Simulation summary

The (010) surface of Y3FeAg [P21/m] (5.7 Å film) was studied in DFT (r2SCAN), where its work function equals 2.9 eV.

Within DFT (PBEsol), rock-salt ScP is found to have a bulk modulus of 104 GPa.

Bi substituting for Mo (site 2 of 2) in ZrMo2ReS8 [Pmm2] (1 in 4) was studied in HSE06+D3(BJ), where its density of states within about 0.4 eV of the Fermi level equals 0.217 states/eV per atom.

Within hybrid DFT (HSE06), neutral antisite Zn on the Cr sublattice (ZnCr) in manganese zinc chromium sulfide (MnZnCr4S8) [F-43m] (28-atom cell, from the pure elements) (remark: doubtful: it includes the strain energy of another functional's geometry) is found to have a defect formation energy of 2.7 eV.

intermetallic Cr5Ir [P4/mmm] was studied in DFT (PBEsol), where its density of states within about 0.4 eV of the Fermi level equals 1.109 states/eV per atom and its largest spin moment on one atom equals 0.000 μB.

Within DFT-LDA, an In atom occupying a Ga lattice site (InGa) (site 2 of 2) in gamma-GaSe [R3m] (1 in 14) (remark: doubtful: it includes the strain energy of another functional's geometry) is found to have a substitution energy of 0.2 eV.

Zn substituting for Al (site 2 of 3) in InAl5N4As2 [R3] (1 in 10) was studied in r2SCAN+D3(BJ)-ATM (remark: doubtful), where its calculated widest gap near the Fermi level equals 1.000 eV.

A Pt atom occupying a Pd lattice site (PtPd) (next to 4 Au and 8 Pd) in intermetallic Pd5Au2Cu [I4/mmm] (1 in 20) was studied in DFT (PBEsol), where its density of states within about 0.4 eV of the Fermi level equals 1.083 states/eV per atom.

Within r2SCAN+rVV10, the (010) surface plane of intermetallic TiV4Cr [C2/m] (10.4 Å film) is found to have a work function of 4.7 eV.

A neutral C interstitial (C_{i}) in zirconium titanium nitride (Zr2TiN) [Immm] (36-atom cell) was studied in HISS, where its density of states within about 0.4 eV of the Fermi level equals 0.371 states/eV per atom.

Si substituting for Se (site 2 of 4) in 4Hc-TaSe2 [P63mc] (3.12% Si) was studied in DFT-LDA (remark: doubtful: the cells may differ in a second way, such as a distortion that only some of them made, so their differences needn't come from the stated change), where its density of states within about 0.4 eV of the Fermi level equals 0.615 states/eV per atom.

Within TASK, the (110) surface plane of intermetallic Ba2IrPdIn4 [Amm2] (9.8 Å film) is found to have a work function of 2.8 eV.

A C atom occupying a B lattice site (C_{B}) (site 1 of 3) in niobium vanadium molybdenum boride (NbVMo2B4) [Amm2] (1 in 12) was studied in hybrid DFT (HSE06), where its substitution energy equals 2.1 eV.

intermetallic Ti2V3Ir [R-3m] was studied in DFT (r2SCAN), where its lattice constant a equals 4.978 Å, its lattice constant c equals 12.45 Å, its density equals 8.217 g/cm³, its mean distance to the nearest neighbour equals 2.638 Å and its mean distance from Ti to its 16 nearest neighbours equals 2.972 Å.

Within PET-OMAD-S (machine-learned potential), LaCu6Si2 [P4/mmm] is found to have a bulk modulus of 120 GPa.

The (010) surface plane of ordered Cd0.75Hg0.25Se0.25Te0.75 [Cm] (11.3 Å film) was studied in HISS, where its calculated smallest direct gap equals 1.935 eV.